S/Ru(0001) with 4.0 S atoms nm⁻² adsorbed on the originally clean surface, reaction H2S(g) → S(surface) + H2(g), cell area 0.76 nm²
functional: r2SCAN+rVV10
remark: this method missed its lab check
coverage-averaged reaction energy, 0 → this coverage: -2.86 eV

initially bare CoSi2(111), ending in a Si-Co-Si trilayer, after adsorbing 12.8 H per nm², reaction H(g) → H(surface), cell area 1.10 nm²
functional: RPBE//r2SCAN+rVV10
remark: not checked against measurements
coverage-averaged reaction energy, 0 → this coverage: -2.49 eV

hydroxylated α-Al2O3(0001) (15.3 nm⁻² bridging OH) with 5.1 nm⁻² of the OH exchanged for Cl, reaction OH(surface) + HCl(g) → Cl(surface) + H2O(g), cell area 1.37 nm²
functional: rev-vdW-DF2//r2SCAN+rVV10
remark: not checked against measurements; a rebuilt layer, which a real surface needn't reach
coverage-averaged reaction energy, 0 → this coverage: 0.27 eV
mean ΔE_rxn from 0.7 nm⁻² up to this coverage: 0.26 eV

initially bare β-Si3N4(10-10), after adsorbing 1.5 HCl per nm², reaction HCl(g) → HCl(surface, split or whole), 1.32 nm² cell
functional: RPA@PBEsol//r2SCAN+rVV10
remark: not checked against measurements; a rebuilt layer, which a real surface needn't reach
coverage-averaged reaction energy, 0 → this coverage: -4.18 eV

initially bare HfO2(-111) (monoclinic phase), 5.3 O/nm² exchanged, 2 Br in for every O out, reaction O(surface) + Br2(g) → 2 Br(surface) + 1/2 O2(g), cell area 1.31 nm²
functional: HSE06//r2SCAN+rVV10
remark: not checked against measurements; a rebuilt layer, which a real surface needn't reach
coverage-averaged reaction energy, 0 → this coverage: 0.86 eV

initially bare AlN(10-10), after adsorbing 19.4 F per nm², reaction HF(g) → F(surface) + 1/2 H2(g), 0.93 nm² cell
functional: RPBE//r2SCAN+rVV10
remark: not checked against measurements; a rebuilt layer, which a real surface needn't reach
coverage-averaged reaction energy, 0 → this coverage: -0.72 eV

rearranged form of amorphous SiO2 with OH, after adsorbing 0.7 HF per nm², reaction HF(g) → HF(surface, split or whole), 1.45 nm² cell
functional: (RPA+rSE)@PBEsol//r2SCAN+rVV10
remark: not checked against measurements; a rebuilt layer, which a real surface needn't reach; one patch of a glass that a learned potential made
coverage-averaged reaction energy, 0 → this coverage: -1.15 eV

GaAs(110) surface carrying 4.4 adsorbed chlorine atoms per nm², with no adsorbates beforehand, reaction 1/2 Cl2(g) → Cl(surface), cell area 1.35 nm²
functional: RPBE//r2SCAN+rVV10
remark: r2SCAN+rVV10 missed its lab check on metals; a rebuilt layer, which a real surface needn't reach
coverage-averaged reaction energy, 0 → this coverage: -1.47 eV
mean ΔE_rxn from 3.0 nm⁻² up to this coverage: -1.50 eV

hydroxylated monoclinic ZrO2(-111), with 4.5 bridging OH per nm², after adsorbing 1.5 HF per nm², reaction HF(g) → HF(surface, split or whole), 1.33 nm² cell
functional: RPBE//r2SCAN+rVV10
remark: not checked against measurements; a rebuilt layer, which a real surface needn't reach
coverage-averaged reaction energy, 0 → this coverage: -1.34 eV
mean ΔE_rxn from 0.8 nm⁻² up to this coverage: -1.32 eV

rearranged OH-bearing amorphous InGaZnO4 slab with 5.2 F atoms per nm² in place of OH, reaction OH(surface) + HF(g) → F(surface) + H2O(g), cell area 1.16 nm²
functional: rev-vdW-DF2//r2SCAN+rVV10
remark: not checked against measurements; one patch of a glass that a learned potential made
coverage-averaged reaction energy, 0 → this coverage: -0.15 eV
mean ΔE_rxn from 3.4 nm⁻² up to this coverage: -0.02 eV

hydroxylated wurtzite ZnO(0001) (5.6 bridging OH/nm²) following adsorption of 1.8 HCl/nm², reaction HCl(g) → HCl(surface, split or whole), cell area 1.08 nm²
functional: RPBE//r2SCAN+rVV10
remark: not checked against measurements; a rebuilt layer, which a real surface needn't reach; the polar slab has an unscreened field
coverage-averaged reaction energy, 0 → this coverage: -1.79 eV
mean ΔE_rxn from 0.9 nm⁻² up to this coverage: -1.71 eV

initially bare Pt(111), after adsorbing 7.5 O per nm², reaction 1/2 O2(g) → O(surface), 0.80 nm² cell
functional: RPBE//r2SCAN+rVV10
remark: r2SCAN+rVV10 missed its lab check; a rebuilt layer, which a real surface needn't reach; r2SCAN+rVV10's magnetism here may be an artefact
coverage-averaged reaction energy, 0 → this coverage: -0.61 eV
mean ΔE_rxn from 5.0 nm⁻² up to this coverage: -0.59 eV

H-terminated Si(111) surface, one H atop each top Si atom, after I substitution of 0.9 H nm⁻², reaction H(surface) + HI(g) → I(surface) + H2(g), cell area 1.15 nm²
functional: r2SCAN+rVV10
remark: this method missed its lab check on metals
coverage-averaged reaction energy, 0 → this coverage: -1.01 eV

initially bare (100) surface of TiN after replacing 5.6 N per nm² with 3 F each, reaction N(surface) + 3/2 F2(g) → 3 F(surface) + 1/2 N2(g), cell area 0.71 nm²
functional: RPBE//r2SCAN+rVV10
remark: not checked against measurements; a rebuilt layer, which a real surface needn't reach
coverage-averaged reaction energy, 0 → this coverage: -10.15 eV

Cl/Cu(110) with 1.4 Cl atoms nm⁻² adsorbed on the originally clean surface, reaction 1/2 Cl2(g) → Cl(surface), cell area 0.72 nm²
functional: RPBE//r2SCAN+rVV10
remark: r2SCAN+rVV10 missed its lab check
coverage-averaged reaction energy, 0 → this coverage: -1.84 eV

initially bare GaN(10-10), after adsorbing 12.2 F per nm², reaction HF(g) → F(surface) + 1/2 H2(g), 0.99 nm² cell
functional: r2SCAN+rVV10
remark: not checked against measurements; a rebuilt layer, which a real surface needn't reach
coverage-averaged reaction energy, 0 → this coverage: -0.45 eV

Br/Ir(111) with 5.2 Br atoms nm⁻² adsorbed on the originally clean surface, reaction HBr(g) → Br(surface) + 1/2 H2(g), cell area 0.76 nm²
functional: r2SCAN+rVV10
remark: this method missed its lab check
coverage-averaged reaction energy, 0 → this coverage: -1.47 eV

initially bare Ge(100), with buckled dimers (p(2×2)), after adsorbing 15.6 F per nm², reaction HF(g) → F(surface) + 1/2 H2(g), 1.28 nm² cell
functional: HSE06//r2SCAN+rVV10
remark: r2SCAN+rVV10 missed its lab check on metals; a rebuilt layer, which a real surface needn't reach
coverage-averaged reaction energy, 0 → this coverage: -0.45 eV

Cl-terminated Si0.5Ge0.5(100)-(2×1) (one Cl per dimer atom) after adsorption of 1.6 O atoms/nm², reaction O(g) → O(surface), cell area 1.23 nm²
functional: r2SCAN+rVV10
remark: this method missed its lab check on metals; a rebuilt layer, which a real surface needn't reach; one random arrangement of the alloy
coverage-averaged reaction energy, 0 → this coverage: -6.57 eV

initially clean bixbyite In2O3(111) with 6.8 O atoms per nm² each replaced by 2 Br, reaction O(surface) + 2 HBr(g) → 2 Br(surface) + H2O(g), cell area 1.78 nm²
functional: RPBE//r2SCAN+rVV10
remark: not checked against measurements; a rebuilt layer, which a real surface needn't reach
coverage-averaged reaction energy, 0 → this coverage: -1.28 eV
mean ΔE_rxn from 5.1 nm⁻² up to this coverage: -0.73 eV

Cl/Ag(111) with 13.9 Cl atoms nm⁻² adsorbed on the originally clean surface, reaction HCl(g) → Cl(surface) + 1/2 H2(g), cell area 0.86 nm²
functional: RPBE//r2SCAN+rVV10
remark: r2SCAN+rVV10 missed its lab check; a rebuilt layer, which a real surface needn't reach
coverage-averaged reaction energy, 0 → this coverage: -0.01 eV

originally bare (010) face of alpha-MoO3 with 1.5 oxygen atoms removed per square nanometer and 2 F put in place of each, reaction O(surface) + F2(g) → 2 F(surface) + 1/2 O2(g), cell area 1.29 nm²
functional: r2SCAN+rVV10
remark: not checked against measurements; the slab may be too thin
coverage-averaged reaction energy, 0 → this coverage: -3.46 eV

H/W(110) with 28.3 H atoms nm⁻² adsorbed on the originally clean surface, reaction H(g) → H(surface), cell area 0.85 nm²
functional: RPBE//r2SCAN+rVV10
remark: r2SCAN+rVV10 missed its lab check
coverage-averaged reaction energy, 0 → this coverage: -2.49 eV

HF/InP(110) (6.1 molecules nm⁻² adsorbed on the clean surface), reaction HF(g) → HF(surface, split or whole), cell area 1.47 nm²
functional: rev-vdW-DF2//r2SCAN+rVV10
remark: r2SCAN+rVV10 missed its lab check on metals
coverage-averaged reaction energy, 0 → this coverage: -0.89 eV
mean ΔE_rxn from 4.1 nm⁻² up to this coverage: -0.69 eV